1. rhombohedral CdGeN₂ [No. 160], (11-20) face, 5.0 Å thick film: DFT (PBE) mean NN distance 1.905 Å, separation of the film's two opposite outermost atomic planes 4.011 Å, shortest interatomic distance 1.759 Å
2. SiO2 [Pna21], (010) surface, 14.1 Å film: DFT (PBEsol) mean NN distance 1.603 Å, separation of the film's two opposite outermost atomic planes 13.10 Å, shortest interatomic distance 1.525 Å
3. monoclinic Mg₃ZnO₄ [No. 12], (010) face, 7.5 Å thick film: DFT (PBEsol) mean NN distance 2.028 Å, separation of the film's two opposite outermost atomic planes 5.947 Å, shortest interatomic distance 1.979 Å
4. rhombohedral InGa₂Al₂As₅ [No. 160], (11-20) face, 6.1 Å thick film: DFT (PBEsol) mean NN distance 2.464 Å, separation of the film's two opposite outermost atomic planes 4.880 Å, shortest interatomic distance 2.428 Å